First-principles data

1. RhSnTa₆ [Pm-3]: GGA-PBE calculated VBM–CBM gap 0.00 eV
2. BiCl₃ [R-3]: r²SCAN+D4 calculated VBM–CBM gap 3.56 eV
3. MgCd3(O2)4 [R-3]: r²SCANh calculated VBM–CBM gap 3.36 eV
4. LaMoO₆SrTi [Pc]: HSE06 hybrid DFT calculated VBM–CBM gap 2.03 eV
5. AuCl₆Cs₂Cu [I4/mmm]: HSE06 hybrid DFT calculated VBM–CBM gap 1.57 eV
6. CrF₅MnO [P1]: r²SCAN+rVV10 calculated VBM–CBM gap 0.62 eV
7. CdCs₂I₄ [Cmc2₁]: HSE06 hybrid DFT calculated VBM–CBM gap 4.05 eV
8. K₂P₂Ti [P-4m2]: DD-r²SCANH calculated VBM–CBM gap 1.23 eV
9. YZnSi [P63/mmc]: r2SCAN meta-GGA calculated VBM–CBM gap 0.00 eV
10. Cs2CdSn [Cmcm]: r2SCAN meta-GGA calculated VBM–CBM gap 0.45 eV
11. AsKSr [P4/nmm], start: HSE06: GW (G₀W₀@HSE06) calculated VBM–CBM gap 2.15 eV
12. InPtSc [P-62m]: GGA-PBE calculated VBM–CBM gap 0.00 eV